Calculations on Al3 Co2 (R-3m) with LAK yield a density of states within about 0.2 eV of the Fermi level of 0.526 states/eV per atom, a spin polarisation near the Fermi level of -34.70 % and a largest spin moment on one atom of 1.433 μB.